Formula & Symmetry & Case & Functional & Remark & Surface energy σ [J/m^2] \\
\hline
Ba$_2$CaCu$_2$ZnO$_6$(101) & P4/mmm & 3.7 Å thick layer & WC & - & 0.84 \\
MnPt2Ni9 & P-3m1 & (0001) surface, 12.4 Å film & GGA-PBEsol & - & 1.97 \\
ScCuSSe(100) & C2/m & 12.4 Å thick layer & PET-OMat-S+D3(BJ) (machine-learned potential) & - & 0.64 \\
Pt$_5$Cu$_2$Ga(100) & Pbam & 8.1 Å thick layer & PET-OMAD-S (machine-learned potential) & - & 2.03 \\
PdNi2Al3 & P4/mmm & (101) surface, 13.8 Å film & HSE & doubtful: it includes the strain energy of another functional's geometry & 2.10 \\
alpha-UO$_3$(10$\bar{1}$0) & P$\bar{3}$m1 & 19.5 Å thick layer & r2SCAN+D3(BJ) & doubtful: it includes the strain energy of another functional's geometry & 0.86 \\
YbAuSb(10$\bar{1}$0) & P6$_3$mc & 16.1 Å thick layer & SevenNet-l3i5 (machine-learned potential) & - & 0.65 \\
Pd$_2$Al(001) & Pnma & 11.7 Å thick layer & GGA-PBEsol & - & 1.92 \\
InSnBr$_3$(11$\bar{2}$0) & R$\bar{3}$ & 7.8 Å thick layer & r²SCAN & doubtful: it includes the strain energy of another functional's geometry & 0.07 \\
Mo$_3$IrPt$_2$(100) & P2/m & 9.7 Å thick layer & LDA & doubtful: it includes the strain energy of another functional's geometry & 3.02 \\
SrCaPtAu(110) & F$\bar{4}$3m & 10.2 Å thick layer & GGA-PBEsol & - & 0.63 \\
Sc$_4$GeO$_8$(100) & C2/m & 15.1 Å thick layer & GGA-PBEsol & - & 1.17 \\
VGaO3 & P63/mmc & (10-10) surface, 8.2 Å film & SevenNet-0 (machine-learned potential) & - & 0.99 \\
KSrRhH$_6$(110) & F$\bar{4}$3m & 8.1 Å thick layer & HSE & - & 0.41 \\
Cu$_2$GeSe$_3$(100) & Cmc2$_1$ & 5.8 Å thick layer & r2SCAN+SOC & doubtful: it includes the strain energy of another functional's geometry & 0.27 \\
Ga$_4$NAs$_2$Sb(100) & I$\bar{4}$2m & 8.3 Å thick layer & GGA-PBEsol & doubtful: the cells may differ in a second way, such as a distortion that only some of them made, so their differences needn't come from the stated change & 1.05 \\
LaRuIn$_4$(001) & Pmma & 7.4 Å thick layer & HSE & doubtful: it includes the strain energy of another functional's geometry & 1.04 \\
Rh$_3$Si(101) & I4/mcm & 6.5 Å thick layer & r²SCAN & - & 2.08 \\
RuCo$_4$Ni(010) & Amm2 & 7.5 Å thick layer & r²SCAN & doubtful & 2.41 \\
CaIrCoSi$_2$(100) & I$\bar{4}$m2 & 5.9 Å thick layer & HSEsol & doubtful: it includes the strain energy of another functional's geometry & 2.17 \\
Au$_4$Ag$_3$In$_2$(001) & C2/m & 8.4 Å thick layer & HSEsol & doubtful: it includes the strain energy of another functional's geometry & 1.10 \\
W$_3$Al$_8$(100) & C2/m & 4.5 Å thick layer & HSE & doubtful: it includes the strain energy of another functional's geometry & 2.32 \\
HfNb$_2$P(010) & Cmcm & 9.8 Å thick layer & r²SCAN & - & 2.42 \\
RuIr$_2$NiAl$_4$(110) & P4mm & 6.3 Å thick layer & r²SCAN & - & 2.21 \\
Ag$_3$Al(001) & C2/c & 11.7 Å thick layer & LDA & doubtful: it includes the strain energy of another functional's geometry & 1.13 \\
CdCo$_2$F$_6$(11$\bar{2}$0) & P$\bar{3}$1m & 10.3 Å thick layer & GGA-PBEsol & - & 0.54 \\
CoCu2Al & R3m & (11-20) surface, 7.8 Å film & vdW-DF2 & doubtful: it includes the strain energy of another functional's geometry & 1.03 \\
K2HSBr & P21/m & (010) surface, 12.0 Å film & MACE-MPA-0 (machine-learned potential) & - & 0.25 \\
ordered ScP$_{0.5}$As$_{0.5}$(11$\bar{2}$0) & P6$_3$/mmc & 5.6 Å thick layer & GGA-PBEsol & - & 1.59 \\
YAgCu(110) & I4mm & 10.0 Å thick layer & r²SCAN & - & 1.04 \\
Hf$_2$RuAu$_6$(001) & C2/m & 12.4 Å thick layer & r²SCAN & - & 1.48 \\
SrPtSb(11$\bar{2}$0) & P$\bar{6}$m2 & 9.0 Å thick layer & HSE & doubtful: it includes the strain energy of another functional's geometry & 0.89 \\